According to DFT-r2SCAN, TlPt2Se3 in P-3m1 (300 K) has a κ_L,a of 3.9 W/m-K, a b-axis lattice thermal conductivity of 3.9 W/m-K and a c-axis lattice thermal conductivity of 0.40 W/m-K.
At the DFT-HSE06 level, AgFeCr2O8 in P-3m1 shows an optical permittivity ε_opt of 4.53, a refractive index of 2.13, a birefringence of 0.246, a below-gap reflectance of 0.130 and an electronic polarizability volume of 21.2 Å³ per formula unit.
At the r2SCAN+SOC level, TbAgPb in P6_3mc (remark: The undoped crystal's own electrons and holes change the coefficient by 10 μV/K or more up to 10²⁰ per cm³ at 300 K, up to 10²⁰ at 600 K and up to 10²¹ at 900 K, and the second set's often at heavier doping and lower temperature too. Those values, of which some even have their sign reversed, hang on the overlap, and on giving electrons and holes the same relaxation time. r2SCAN can close a real gap. In the DFT code and without spin-orbit coupling, HSE06 gives these bands no gap) shows an intrinsic thermopower at 300 K of -16 uV/K, an intrinsic thermopower at 600 K of -28 uV/K and an intrinsic thermopower at 900 K of -33 uV/K.
At the DFT-r2SCAN level, AgScTe2O8 in Cmmm (600 K) shows a phonon thermal conductivity (κ_ph) of 3.2 W/m-K, an isotopically pure κ_ph of 3.2 W/m-K, a κ_ph with boundary scattering for 100 nm grains of 2.8 W/m-K, a phonon thermal diffusivity of 1.0 mm²/s, a volumetric heat capacity at constant volume of 3.06 MJ/(m³ K) and a mode-heat-capacity-weighted average anharmonic linewidth as a percentage of frequency of 5.7.
According to r2SCAN and HSE06, Gd3GaO6 in Cmc2_1 (remark: signs depend on the cell's orientation) has a piezoelectric modulus e15 of 0.30 C/m², a piezoelectric modulus e24 of 0.17 C/m², a piezoelectric modulus e31 of -0.08 C/m², a piezoelectric modulus e32 of -0.23 C/m² and a piezoelectric modulus e33 of 0.19 C/m².
According to r2SCAN+SOC, holes in Ag2CdSiTeS3 in Cm (remark: The undoped crystal's own electrons and holes change the coefficient by 10 μV/K or more up to 10¹⁸ per cm³ at 900 K, and the second set's often at heavier doping and lower temperature too. Those values hang on the gap, and on giving electrons and holes the same relaxation time. r2SCAN usually makes a gap too narrow. HSE06 gives these bands a gap of 1.49 eV) has a (PF/τ)_max (300 K) of 12 ×10¹⁰ W/(m K² s), a (PF/τ)_max (600 K) of 28 ×10¹⁰ W/(m K² s) and a (PF/τ)_max (900 K) of 38 ×10¹⁰ W/(m K² s).
At the DFT-r2SCAN level, Cu2MgSiSe2S2 in C2 shows an average on-site harmonic force constant for copper of 63 N/m, an average on-site harmonic force constant for magnesium of 94 N/m, an average on-site harmonic force constant for silicon of 254 N/m, an average on-site harmonic force constant for selenium of 149 N/m and an average on-site harmonic force constant for sulfur of 165 N/m.
At the DFT-r2SCAN level, Ag3Sn2Si3P6 in I-43m shows a dν/dP of the highest-wavenumber mode of 6.2 cm-1/GPa, a mode Grüneisen parameter γ of the highest optical phonon of 1.00, a γ_min for phonon modes with ω ≥ 50 cm-1 of -0.2 and an incompressibility of 76 GPa.